With r2SCAN+rVV10, we obtain for the reaction SiH3Cl(g) → SiH2Cl* + H* (dissociative adsorption) at facing atoms of two dimer rows (bare Si and bare Si) on Si (001) 2x1 (clean surface) (2.36 nm² cell) (remark: not checked against measurements) an adsorption energy E_ads of the reactant (negative = exothermic) of -0.47 eV and an energy change on forming the product from the separated reactants of -1.87 eV.

With HSE06-D3(BJ)//r2SCAN+rVV10, we obtain for the etch step (*O)2SiF2 + CF4(g) → (*O)SiF3 + *OCF3 (CF4 breaking the Si-O back bond) on a-SiO2 with 4.1 F atoms/nm² (at the Si that starts bonded to F at 1.56, F at 1.58, O at 1.60 and O at 1.61 Å, whose 1.61 Å bond breaks, 1.45 nm² cell) (remark: not checked against measurements; one patch of a glass that a learned potential made; one site of one small amorphous model; the surface is metastable, as it has a lower form) an adsorption energy E_ads before reaction (negative = exothermic) of -0.23 eV and an energy of reaction (infinitely separated reactants to product) of 0.22 eV.